AlCuLi2SiS5 (C2221); HSE; total magnetic moment per atom 0.0 Bohr magnetons per atom
SbAsO4 (P21/m); r²SCAN; total magnetic moment per atom 0.0 Bohr magnetons per atom
Y2WC2Se2 (I4/mmm); r²SCAN; total magnetic moment per atom 0.0 Bohr magnetons per atom
ZrY8N11 (P4/mmm); r²SCAN; total magnetic moment per atom 0.0 Bohr magnetons per atom
Sn3ZnY5 (P63/mcm); r²SCAN; total magnetic moment per atom 0.0 Bohr magnetons per atom
Ni4TmP2 (P42/mnm); r²SCAN (remark: 4f moments left out); total magnetic moment per atom 0.0 Bohr magnetons per atom
VTa2O6 (I41/amd); HSE (remark: the magnetic order is undecided); total magnetic moment per atom 0.3 Bohr magnetons per atom
BaRb2Si2Te2O12 (R-3); r²SCAN+rVV10; total magnetic moment per atom 0.0 Bohr magnetons per atom
TaCrO4 (P-421m); r²SCAN; total magnetic moment per atom 0.0 Bohr magnetons per atom
Y10RbO10 (I4/mmm); r²SCAN+rVV10; total magnetic moment per atom 0.0 Bohr magnetons per atom
CdAl2O4 (R-3m); r²SCAN; total magnetic moment per atom 0.0 Bohr magnetons per atom
VMgBaN3 (Cmcm); r²SCAN; total magnetic moment per atom 0.0 Bohr magnetons per atom
AlBeNaTe3 (Cc); r²SCAN+rVV10; total magnetic moment per atom 0.0 Bohr magnetons per atom
Fe7O9F3 (R3); r²SCAN+U; total magnetic moment per atom 0.3 Bohr magnetons per atom
Al4RhRa (Pmma); r²SCAN; total magnetic moment per atom 0.0 Bohr magnetons per atom
TlIrTi2 (I4/mmm); r²SCAN (remark: the magnetic order is undecided); total magnetic moment per atom 0.0 Bohr magnetons per atom
Al7As4PS3 (Pmc21); r²SCAN+rVV10; total magnetic moment per atom 0.0 Bohr magnetons per atom
LiMg2AlV4O8 (C222); r²SCAN+U; total magnetic moment per atom 0.0 Bohr magnetons per atom
Th3GdCa4TlBr23 (Pm); r²SCAN+rVV10 (remark: the magnetic order is undecided); total magnetic moment per atom 0.2 Bohr magnetons per atom
Re3TiN6 (P63/mcm); r²SCAN (remark: the magnetic order is undecided); total magnetic moment per atom 0.0 Bohr magnetons per atom
Ga2LiPN4 (I-4); HSE; total magnetic moment per atom 0.0 Bohr magnetons per atom
V2Ca2O7 (P-1); r²SCAN; total magnetic moment per atom 0.0 Bohr magnetons per atom
PtNi5Mg3 (R-3m); r²SCAN; total magnetic moment per atom 0.2 Bohr magnetons per atom
W2As3S4 (P312); r²SCAN+rVV10; total magnetic moment per atom 0.0 Bohr magnetons per atom